Calculated properties

Calculations on trigonal NaBa2Au3 in P-3m1, trigonal with r2SCAN yield a flat-surface solar absorptance of 49 %, a plasmonic quality factor −ε1/ε2 at 633 nm of 0.12, a 633 nm reflectivity of 25 % and a visible light transmittance of a 10 nm thick film of 73 %. Calculations on CsCl-type CaPd with r2SCAN yield a flat-surface solar absorptance of 31 %, a plasmonic quality factor −ε1/ε2 at 633 nm of 1.54, a 633 nm reflectivity of 75 % and a T_vis (daylight, 10 nm thick film) of 50 %. Calculations on orthorhombic Cs2Au3 in Immm, orthorhombic with r2SCAN+rVV10 yield a flat-surface solar absorptance of 62 %, a plasmonic quality factor −ε1/ε2 at 1064 nm of 0.00, a 1064 nm reflectivity of 36 %, a T_vis (daylight, 10 nm thick film) of 54 % and a difference in reflectivity between polarization directions at a wavelength of 1064 nm of 36 points. With r2SCAN, we obtain for cubic YMgPdSn in F-43m, cubic a flat-surface solar absorptance of 47 %, a plasmonic quality factor −ε1/ε2 at 633 nm of 0.00, a 633 nm reflectivity of 55 %, a T_vis (daylight, 10 nm thick film) of 24 %, a difference in reflectivity between polarization directions at a wavelength of 633 nm of 0 points and an imaginary part of the interband dielectric function averaged over 800–2500 nm of 10.3. Calculations on SrAlSi in P-6m2 with r2SCAN yield a flat-surface solar absorptance of 58 %, a plasmonic quality factor −ε1/ε2 at 300 nm of 0.35, a 300 nm reflectivity of 55 % and a T_vis (daylight, 10 nm thick film) of 42 %. With r2SCAN, we obtain for orthorhombic TaRhP in Pnma, orthorhombic a flat-surface solar absorptance of 48 %, a plasmonic quality factor −ε1/ε2 at 633 nm of 0.00, a 633 nm reflectivity of 53 %, a T_vis (daylight, 10 nm thick film) of 20 % and a difference in reflectivity between polarization directions at a wavelength of 633 nm of 5 points. Calculations on orthorhombic SrMgPt in Pnma, orthorhombic with r2SCAN yield a flat-surface solar absorptance of 41 %, a plasmonic quality factor −ε1/ε2 at 633 nm of 0.47, a 633 nm reflectivity of 61 %, a T_vis (daylight, 10 nm thick film) of 34 %, a difference in reflectivity between polarization directions at a wavelength of 633 nm of 6 points and an imaginary part of the interband dielectric function averaged over 800–2500 nm of 29.7. Calculations on orthorhombic YCdInSn in Pmmm, orthorhombic with r2SCAN yield a flat-surface solar absorptance of 29 %, a plasmonic quality factor −ε1/ε2 at 532 nm of 0.63, a 532 nm reflectivity of 66 %, a T_vis (daylight, 10 nm thick film) of 21 % and a difference in reflectivity between polarization directions at a wavelength of 532 nm of 10 points. With r2SCAN+rVV10, we obtain for hexagonal Ag2O a flat-surface solar absorptance of 49 %, a plasmonic quality factor −ε1/ε2 at 633 nm of 0.28, a 633 nm reflectivity of 42 % and a difference in reflectivity between polarization directions at a wavelength of 633 nm of 7 points. With r2SCAN, we obtain for BaGe3 in P63/mmc a flat-surface solar absorptance of 47 %, a plasmonic quality factor −ε1/ε2 at 633 nm of 0.00, a 633 nm reflectivity of 52 %, a T_vis (daylight, 10 nm thick film) of 38 %, a difference in reflectivity between polarization directions at a wavelength of 633 nm of 36 points and a principal plasma energy ratio ħω_p,mid/ħω_p,max of 0.29. With r2SCAN+rVV10, we obtain for cubic Ba4PtCd3 in Im-3m, cubic a flat-surface solar absorptance of 43 % and a plasmonic quality factor −ε1/ε2 at 800 nm of 0.88. With r2SCAN, we obtain for SrPt2Ge2 in I4/mmm a flat-surface solar absorptance of 40 %, a plasmonic quality factor −ε1/ε2 at 633 nm of 0.19, a 633 nm reflectivity of 46 %, a T_vis (daylight, 10 nm thick film) of 45 %, a difference in reflectivity between polarization directions at a wavelength of 633 nm of 20 points and a principal plasma energy ratio ħω_p,mid/ħω_p,max of 1.